First-principles data

According to EAM (force field), ordered W0.375Mo0.625 (P-4m2, no. 115) has a frequency of the lowest Γ-point optical mode (negative values denote imaginary frequencies) of 127.4 cm^-1. At the DFT (r2SCAN) level, HgZnSeTe (P3m1) shows a frequency of the lowest Γ-point optical mode (negative values denote imaginary frequencies) of 13.45 cm^-1. At the DFT (PBEsol) level, Pd2Pt2Co (I4mm, no. 107) (using the CoPt2Ni2 cell parameters) shows a frequency of the lowest Γ-point optical mode (negative values denote imaginary frequencies) of 100.9 cm^-1. At the PET-OMat-S (machine-learned potential) level, IrPdGeSi (P4mm, no. 99) shows a frequency of the lowest Γ-point optical mode (negative values denote imaginary frequencies) of -39.56 cm^-1. According to PET-OMat-S (machine-learned potential), Ag2BaSi2 (I4/mmm, no. 139) ((110)-plane biaxial strain: +2%) has a frequency of the lowest Γ-point optical mode (negative values denote imaginary frequencies) of 63.86 cm^-1. At the DFT (PBEsol) level, Fe5Ni (P4/mmm) (remark: not the ground state) shows a frequency of the lowest Γ-point optical mode (negative values denote imaginary frequencies) of 82.86 cm^-1. At the hybrid DFT (HSE06) level, rutile GeO2 (P42/mnm) (+4.5% shear strain between [001] and [110]) shows a frequency of the lowest Γ-point optical mode (negative values denote imaginary frequencies) of 171.9 cm^-1. According to DFT (PBEsol), Al2BiLaO6 (Imm2, no. 44) ([100] axis strained uniaxially by -1.5%) (remark: doubtful: this method may have relaxed the cell to another structure than the given one) has a frequency of the lowest Γ-point optical mode (negative values denote imaginary frequencies) of 41.18 cm^-1. According to DFT (r2SCAN), CuTe (R3m) has a frequency of the lowest Γ-point optical mode (negative values denote imaginary frequencies) of 62.24 cm^-1. At the DFT-LDA level, HfLi2Br6 (P-31m, no. 162) shows a frequency of the lowest Γ-point optical mode (negative values denote imaginary frequencies) of 62.04 cm^-1. At the DFT (r2SCAN) level, MgH4O2I2 (C2/m, no. 12) shows a frequency of the lowest Γ-point optical mode (negative values denote imaginary frequencies) of 36.83 cm^-1, an ε∞ (isotropic average) of 2.829 and a long-wavelength index of refraction (isotropic average) of 1.682. According to DFT (PBEsol), MnPt (R-3m, no. 166) (remark: not the ground state; doubtful) has a frequency of the lowest Γ-point optical mode (negative values denote imaginary frequencies) of 58.27 cm^-1.